DFT results

Task: estimate the r²SCAN ΔSCF on r²SCAN+rVV10 geometries result for a C atom (bonded to H and 2 C, and to Ir of the surface) of intact adsorbed MgCp2 on Ir(111) surface with a 1/4 ML (2×2) oxygen overlayer in fcc hollow sites (θ = 0.98 nm⁻²) (remark: its lab check passed, but had no case like this; partly dissociated, with a bond stretched by over 18%).
Answer: C 1s core-level binding energy relative to E_F (calibrated against one experimental peak) 283.69 eV

Task: estimate the HSE06 result for As(O) in alpha-quartz SiO2 (total spin moment of 1 μB in the 0 charge state and 0 μB in the -1 charge state) (remark: a lower state was found).
Answer: (0/1-) level relative to the valence band maximum 5.15 eV and (0/1-) level's depth below the conduction band minimum 2.67 eV

Q: What does r²SCAN give for interstitial H in amorphous Ga-Zn oxide (Ga:Zn = 1:1) (charge -1, as a hydroxyl whose O is bonded to Ga at 1.93 Å, Zn at 1.98 Å, Zn at 2.31 Å, with the next O 2.34 Å from H) (remark: a learned potential made the glass; this method's wavenumbers just missed their lab check)?
A: The harmonic O–H bond-stretching wavenumber is 3620 cm-1, the d_O-H is 0.972 angstrom and the net atomic charge of H from Bader analysis is 0.58 e.

Q: What does RPBE//r²SCAN+rVV10 give for (dimethylamino)trimethylsilane adsorbed on bare Si-Co-Si-terminated CoSi2(111) surface (surface cell area 1.10 nm²) (remark: not checked against measurements)?
A: The E_ads of the molecule (negative = bound) is 0.45 eV.

Task: estimate the r²SCAN+rVV10 result for a freestanding HfO2 membrane with (110) faces and 8 cation layers, derived from the polar oIII polymorph (Pca2_1) (P ∥ c, 5 H2O(ads) per face, 36 Å² cell) (remark: not checked against measurements; some molecules are loosely bound and turn easily; sensitive to the arrangement of H).
Answer: bond length averaged over cation layer 7 counting inward from the surface with the higher vacuum level E_vac 2.121 angstrom and bond length averaged over cation layer 8 counting inward from the surface with the higher vacuum level E_vac 2.125 angstrom

Q: What does r²SCAN give for IrAl (CsCl prototype), Σ5 (310)[001] symmetric tilt GB, P on Al site (solute coverage of one atom per 0.85 nm²) (remark: not checked against measurements)?
A: The Rice-Wang change in cleavage work per impurity atom (negative when embrittling), impurity at its minimum-energy site on either cleaved surface is -1.48 eV, the W_sep(segregated) − W_sep(clean), solute at the lowest-energy site on either fracture surface is -0.28 J/m2 and the E_seg^FS (substitutional in bulk IrAl → lowest-energy site on either fracture surface, negative = bound) is -3.78 eV.

Q: What does rev-vdW-DF2 give for the transition state for diffusion of H into the Cu(110) surface (1.8 H atoms/nm², between its most stable site up to 2.15 Å deep and that 2.15 to 4.3 Å deep)?
A: The wavenumber ν̃ of the lower of two localised H modes across the path in a static lattice is 1425 cm-1 and the higher of the two H vibrational frequencies perpendicular to the path (host atoms fixed) is 1475 cm-1.

Task: estimate the RPBE//rev-vdW-DF2 result for the reaction Sc(Me-amd)Cp2(g) + 3 AlH3(N(CH3)3)(g) → Al3Sc(s) + 12/5 CpH(g) + 3 N(CH3)3(g) + 2 HCN(g) + 29/5 H2(g) (Me-amd: N,N'-dimethylacetamidinate) (remark: this method missed its lab check, putting depositions too far uphill).
Answer: reaction energy without zero-point or thermal corrections 4.54 eV, reaction free energy at 200 °C with each gas at 1 bar -1.95 eV, reaction free energy at 300 °C with each gas at 1 bar -3.14 eV and reaction free energy at 400 °C with each gas at 1 bar -4.34 eV

Task: estimate the PW6B95-D3(BJ)//ωB97X-D3(BJ) result for the gas-phase reaction between MoF5 and SiH2 yielding the insertion product Mo(SiH2F)F4 (remark: the same calculation in ωB97M-V missed its lab check on transition metals' reaction enthalpies).
Answer: molar reaction enthalpy Δ_rH at T = 298 K -288.4 kJ/mol

Task: estimate the one-shot HSE06 on r²SCAN+rVV10 orbitals and geometries result for a free-standing rock-salt (Fm-3m) AlN(100) slab with 8 cation layers (pristine surface) (remark: not checked against measurements).
Answer: surface energy σ (mean of both faces) 1.49 J/m2, energy above the bulk wurtzite phase (P63mc) 502.9 meV per cation and energy of the crystal that it was cut from relative to the bulk wurtzite (P63mc) phase 314.4 meV per cation

Task: estimate the r²SCAN + transition-state theory with a kT/h prefactor result for an O vacancy near the interface of amorphous HfO2 on amorphous InGaZn4O7 (2.9 Å into the amorphous InGaZn4O7 from interface 2, total charge 0, reaction: the O vacancy + H2 → 2 H on its cations) (remark: one path at one site in one model; the reactants have a lower arrangement; not checked against measurements).
Answer: log10 k_f (k_f in s⁻¹, ZPE-corrected) at 125 °C 8.9 and log10 k_f (k_f in s⁻¹, ZPE-corrected) at 400 °C 10.8

Task: estimate the r²SCAN+rVV10 result for SiH(NMe2)3 adsorbed on bare θ-TaN(0001), ending in Ta (coverage 1.12 per nm², reacted: split into SiC6H17N3 (on Ta) and 2 × H (on Ta), 1 Si-H and 1 C-H bonds opened) (remark: this method missed its lab check; the surface is metastable, as it has a lower form; other products may be lower).
Answer: adsorption energy with surface reaction, referenced to the gas-phase molecule (exothermic negative) -6.88 eV

Q: What does r²SCAN give for wz-GaN:Ca,Sn with 8.33% Ca and 8.33% Sn as percentages of all cation sites (zero pressure, one Ga40Ca4Sn4N48 SQS, single-domain state) (remark: the same calculation in r2SCAN+rVV10 missed its lab check)?
A: The d33 is 4.4 pm/V, the d31 is -2.0 pm/V, the d15 is -4.1 pm/V and the thin-film piezoelectric coefficient d33,f along c, substrate-clamped is 3.06 pm/V.

Q: What does r²SCAN with semicore states give for an O atom (bonded to 1 In, 1 Ga and 2 Zn at 1.88 to 2.29 Å) in a-InGaZnO4 cooled at a rate of 3 × 10¹² K/s (quenched structure 3, no defects) (remark: such values missed their lab check; a learned potential made the glass)?
A: The NQCC C_Q for ¹⁷O is 3.71 MHz.

Task: estimate the optB88-vdW//rev-vdW-DF2 result for the reaction 1/2 [RuCl2(CO)3]2(g) + H2(g) → Ru(s) + 3 CO(g) + 2 HCl(g) (remark: this method missed its lab check, putting depositions too far uphill).
Answer: reaction energy without zero-point or thermal corrections 3.27 eV, reaction free energy at 200 °C with each gas at 1 bar 0.58 eV, reaction free energy at 300 °C with each gas at 1 bar 0.06 eV and reaction free energy at 400 °C with each gas at 1 bar -0.44 eV

Q: What does ωB97M(2)//PBE0-D3(BJ) give for the gas-phase reaction YI → Y + I (remark: not checked against measurements)?
A: The bond dissociation enthalpy, ΔH_298 is 359.2 kJ/mol.

Task: estimate the LDA on rescaled PBEsol geometries result for the (112) TiN surface in Fm-3m, #225 (unreconstructed stepped surface with N-terminated (111) terraces, edge termination favoured by PBEsol at midpoint chemical potentials, minimum coordination number 3 (on N), N-deficient by 0.33 atoms per period vs. bulk and terraces) (remark: not checked against measurements).
Answer: surface energy σ (chemical potentials midway between the pure elements' limits) 3.33 J/m2

Task: estimate the r²SCAN+rVV10 result for a free-standing (112) film of 8 cation layers cut from tetragonal (P42/nmc) ZrO2 (indexed on a 3.6 × 3.6 × 5.2 Å cell, with 3 NH3 taken up on each face per 37 Å² cell) (remark: not checked against measurements; it may have no barrier to the lower form; only metastable).
Answer: mean net Bader charge of surface O coordinated to 3 metal atoms -1.32 e, ⟨d_M–OH⟩ for surface μ_2-OH 2.29 angstrom and Bader group charge averaged over surface OH species with 2-fold cation coordination -0.73 e

Task: estimate the r²SCAN+rVV10 with PBEsol's Born charges and ε∞ result for a (001) MgO/BeO superlattice in the rock-salt structure (1 and 1 cation planes in turn, stress-free, space group P21, pseudocubic axes a ≤ b, single domain at 0 K and fixed strain) (remark: not checked against measurements; the rock-salt cell is probably only metastable; r2SCAN+rVV10 misses the rise in permittivity seen in real (Be,Mg)O films).
Answer: out-of-plane dielectric constant between fields of ±1 MV/cm 7.48, induced dipole moment per unit volume perpendicular to the layers at 1 MV/cm 0.57 μC cm⁻² and stored energy density at an out-of-plane field of 1 MV/cm 0.29 J/cm³

Q: What does HSE06 give for Cu substituting for Sn in free-standing monolayer 1T-SnS2 (remark: such values missed their lab check)?
A: The (0/1-) level relative to the valence band maximum is 1.48 eV, the (0/1-) level's depth below the conduction band minimum is 1.04 eV, the Fermi-level position of the 0/-1 charge-state transition, with the vacuum level as zero is -5.96 eV, the (1-/2-) level relative to the valence band maximum is 2.42 eV, the (1-/2-) level's depth below the conduction band minimum is 0.11 eV and the Fermi-level position of the -1/-2 charge-state transition, with the vacuum level as zero is -5.02 eV.

Q: What does r²SCAN-D4//ωB97X-D3(BJ) give for the production of NO⁻ plus Rh(CO)2 by dissociative attachment of a free electron to vapor-phase Rh(CO)2(NO) (remark: not checked against measurements)?
A: The E_th (thermochemical, 0 K) is 2.03 eV.

Q: What does PBEsol + Boltzmann transport with a constant mean free path give for Pd7Se2 in P2_1/c, #14 (geometry optimized at the r²SCAN level, axis convention b < a < c) (remark: not checked against measurements)?
A: The transverse orbital magnetoresistance Δρ/ρ at Bλ = 100 T nm (averaged over three axes) is 3.9 %, the transverse orbital magnetoresistance Δρ/ρ at Bλ = 1000 T nm (averaged over three axes) is 81 %, the three-axis-averaged longitudinal orbital magnetoresistance at Bλ = 100 T·nm is 2.4 % and the three-axis-averaged longitudinal orbital magnetoresistance at Bλ = 1000 T·nm is 40 %.

Q: What does PBE0-D3(BJ)//ωB97X-D3(BJ) give for the gas-phase ion-pair formation e⁻ + CoEt(CO)3 → CoEt(CO)2⁻ (rearranged) + CO⁺ + e⁻ (remark: not checked against measurements; the double hybrid and the other functionals disagree)?
A: The E_th (thermochemical, 0 K) is 14.11 eV.

Q: What does rev-vdW-DF2 give for C2H4 on unpassivated RuAl(110) (coverage 1.00 × 10¹⁴ cm⁻², molecular state) (remark: the same calculation in r2SCAN+rVV10 missed its lab check)?
A: The adsorption energy E_ads (negative = exothermic) is -1.38 eV.

Q: What does rev-vdW-DF2 give for titanium incorporated at one Si lattice site 1.9 Å beneath the PtSi(011) surface (Si-terminated) (b < a < c setting) (remark: this method missed its lab check on pure metals)?
A: The formation energy of substitutional Ti on the Si site (referenced to the elemental solids) is 0.34 eV and the seg. energy (ref. like site at depth 5.1 Å, negative favors this site) is 0.07 eV.

Q: What does HSE06-D3(BJ)//r²SCAN+rVV10 give for the etch reaction ZnO(s) + 2 Hdmae(g) → Zn(dmae)2(g) + H2O(g) (dmae = 2-dimethylaminoethoxide) of crystalline ZnO in P63mc (remark: only r2SCAN+rVV10 has a lab check's verdict)?
A: The ΔE_overall per atom removed is 1.11 eV.

Q: What does LDA give for antipolar orthorhombic (Pbca) ZrO2 with La on 3.12% of the cation sites, Al on 3.12% of the cation sites and compensating vacancies on 1.56% of the O sites (stress-free, one quasi-random Zr30LaAlO63 cell) (remark: not checked against measurements)?
A: The min(a_pc, b_pc, c_pc) is 4.987 angstrom, the b_pc (a_pc ≤ b_pc ≤ c_pc) is 5.038 angstrom and the longest edge of the pseudocubic cell is 5.202 angstrom.

Task: estimate the rev-vdW-DF2 result for loss of one I atom from adsorbed CH3I to the surface, forming CH3* and I*, on Si-terminated TiSi2 (C54) (111) (remark: this method missed its lab check).
Answer: intrinsic activation energy of the surface step, from the adsorbed reactant 0.74 eV and transition-state energy referenced to the vapour-phase reactant 0.17 eV

Task: estimate the LAK on r²SCAN geometries result for an O atom (bonded to 3 In and 1 Ga at 1.96 to 2.33 Å) in amorphous indium-gallium oxide (3:1 In:Ga) (quenched structure 2, no defects) (remark: such values missed their lab check; a learned potential made the glass).
Answer: NQCC C_Q for ¹⁷O 2.59 MHz

Task: estimate the RPBE//rev-vdW-DF2 result for the reaction Cu(hfac)2(g) + 2 Al(C2H5)3(g) → CuAl2(s) + 3/2 CF3CHCHC(CF3)O(g) + 6 C2H4(g) + HCHO(g) + 3/2 CO(g) + 3 HF(g) (hfac: hexafluoroacetylacetonate) (remark: this method missed its lab check, putting depositions too far uphill).
Answer: reaction energy without zero-point or thermal corrections 3.36 eV, reaction free energy at 200 °C with each gas at 1 bar -4.47 eV, reaction free energy at 300 °C with each gas at 1 bar -5.96 eV and reaction free energy at 400 °C with each gas at 1 bar -7.43 eV

Q: What does rev-vdW-DF2 give for C2H5 adlayer on the Rh(111) surface (supercell area of 1.01 nm²)?
A: The Φ(θ = 7.0 nm⁻²) is 4.04 eV, the adsorbate Bader charge, averaged over the adlayer, at 7.0 adsorbates/nm² is -0.15 e, the Φ(θ = 7.9 nm⁻²) is 3.95 eV, the adsorbate Bader charge, averaged over the adlayer, at 7.9 adsorbates/nm² is -0.15 e, the Φ(θ = 8.9 nm⁻²) is 3.87 eV and the adsorbate Bader charge, averaged over the adlayer, at 8.9 adsorbates/nm² is -0.16 e.

Task: estimate the harmonic transition-state theory on rev-vdW-DF2 result for CH3C* dissociation to CH2C* + H* at the (111) surface of platinum (remark: this method missed its lab check on barriers).
Answer: 200 °C forward rate constant, log10(k/s⁻¹) 2.1, 300 °C forward rate constant, log10(k/s⁻¹) 3.9, 400 °C forward rate constant, log10(k/s⁻¹) 5.3 and log10 of the site-normalized backward rate constant in s⁻¹ at unit coverages, 300 °C 6.2